We ran r²SCAN+rVV10 on LaTe2O5Cl in Amm2, no. 38 and found that its lowest Γ-point optical vibrational wavenumber is -24 cm⁻¹ and its highest optical phonon frequency for q → 0 including the nonanalytic term is 759 cm⁻¹.
When the hafnium silicide Hf3Si2 in P4/mbm, no. 127 is calculated with GGA-PBEsol, the logarithmically averaged phonon energy ħω_log is 17.4 meV, the London magnetic penetration depth of the defect-free crystal is 61 nm, the superconducting coherence length in the clean limit is 1696 nm and the λ × mean-squared phonon energy is 211 meV².
When lithium hexafluoroarsenate (LiAsF6) in Fm-3m, no. 225 is calculated with r²SCAN, the volume is 13.3 Å^3/atom.
We ran HSE on CuAlTe2 in I-42d and found that its formation energy is -0.51 eV atom⁻¹.
When the lead mercury tin telluride PbHgSnTe3 in R3m, no. 160 is calculated with r²SCAN, of the electrons alone, at long wavelengths, the optical birefringence is 0.320 and the refractive index is 4.474.
We ran r²SCAN on Ni11P4 in P1 and found that its calculated density is 7.54 g/cc, its crystal binding energy relative to isolated atoms is 4.62 eV atom⁻¹ and its density of states at the Fermi level is 0.467 per eV per atom.
We ran r²SCAN on V4MoO13 in Pmm2 and found that its volume is 13.1 Å^3/atom.
We ran r²SCAN+rVV10 on ThCuBi in P63/mmc and found that its volume is 24.3 Å^3/atom.
We ran r²SCAN on the thulium ruthenium germanide TmRuGe in Pnma, no. 62 and found that its volume is 18.0 Å^3/atom.
We ran r²SCAN, of the electrons alone, at long wavelengths on LaTiTaO6 in P321 and found that its refractive index is 2.235 and its optical birefringence is 0.009.
We ran r²SCAN on Li3SbO4 in C2/m and found that its calculated density is 4.62 g/cc and its crystal binding energy relative to isolated atoms is 4.34 eV atom⁻¹.
When the scandium phosphide Sc3P2 in Pnma, no. 62 is calculated with r²SCAN, the calculated density is 3.46 g/cc, the formation energy with respect to competing phases is -24 meV per atom, the crystal binding energy relative to isolated atoms is 5.20 eV atom⁻¹ and the density of states at the Fermi level is 0.51 per eV per atom.
We ran r²SCAN on the zirconium hydride Zr4H15 in I-43d, no. 220 and found that its formation energy is -0.40 eV atom⁻¹.
When Rb4ZnSbCl3 in Pmn21, no. 31 is calculated with an optimally tuned hybrid (PBE-based, with a spin-orbit correction), the theoretical difference between the minimum direct gap and the fundamental gap with the optimally tuned hybrid functional is 0.00 eV.
When Pt4CdPbSi in P4/mmm is calculated with a learned potential, on a structure that the potential relaxed and DFT didn't, the volume after relaxation with a machine-learning interatomic potential instead of DFT is 16.69 Å^3/atom, the MLIP formation energy (MLIP-relaxed structure, no DFT relaxation) is -0.264 eV atom⁻¹ and the MLP-predicted formation energy with respect to competing phases for a structure relaxed by the MLP only, without DFT is 180 meV per atom.
We ran r²SCAN on the tantalum nickel hydride Ta5NiH4 in P-4m2, no. 115 and found that its formation energy is -0.11 eV atom⁻¹.